Compound	System	Method	Remark	σ_n (direct multiphonon, 300 K, q = +3) [cm²]
bixbyite In2O3	v_In–v_O complex, In sublattice position coordinated by 6 O atoms, mean separation 2.19 Å, total spin magnetization 2 μB (charge state +3), 1 μB (charge state +2)	DD-r²SCAN + one-dimensional multiphonon theory with HSE06 coupling	the same atoms are lower as another defect; other routes probably dominate; such values missed their lab check badly, and real capture can be far faster	6.5e-20